r²SCAN with spin–orbit coupling gives V2Ru2SbAs in Pm an Eg (r2SCAN+SOC) of 0.35 eV.